According to PET-OMat-S (machine-learned potential), HfZr2O6 (C2) has an atomic volume of 25.3 Å³ per atom.

At the PBEsol level, La2TaNbO8 (C2) (-2.25% biaxial strain in the (100) plane) shows a strain energy E_s of 9.881 meV per atom and an average of the two in-plane principal stresses (tension taken as positive) of -5.218 GPa.

At the LDA level, Ti2SiGe (Pmma) (+2% biaxial strain in the (010) plane) shows an atomic volume of 16.6 Å³ per atom.

At the LDA level, Ni2Cl3Br (C2/m) (+1% biaxial strain in the (001) plane) shows a calculated band-gap energy of 0.35 eV.